Calculated properties

| Compound | Symmetry | Case | Functional | Surface energy σ [J m⁻²] |
|---|---|---|---|---|
| orthorhombic CsBaVO4 (001) surface | Pnma | - | r2SCAN | 0.44 |
| cubic Ra3SnO (110) surface | Pm-3m | - | r²SCAN+rVV10 | 0.54 |
| cubic Zn2Ni3O8 (210) surface | P4332 | spin polarization neglected | r²SCAN+U | 1.40 |
| orthorhombic Gd2Mn2Ni5Cu3 (021) surface | Cmc21 | - | r2SCAN | 1.67 |